DFT results

tetragonal Ho2RhIn8 [P4/mmm]
functional: r2SCAN
bulk modulus: 72 GPa

tetragonal Y2RhGa [P4/mmm]
functional: r2SCAN
bulk modulus: 88 GPa

tetragonal ordered BaMg2In0.5Ga1.5 [P-4m2]
functional: r2SCAN
bulk modulus: 38 GPa

Rh2AuSn [Fm-3m]
functional: r2SCAN
bulk modulus: 194 GPa

rhombohedral Mg3Cr3O8 [R-3m]
functional: r²SCAN+U
bulk modulus: 178 GPa

triclinic MnSO4·5H2O [P-1]
functional: r²SCAN+U+rVV10
bulk modulus: 38 GPa

GaAl2VO6 [R3]
functional: r²SCAN+U
bulk modulus: 239 GPa

trigonal DyH3 [P-3c1]
functional: r2SCAN
bulk modulus: 85 GPa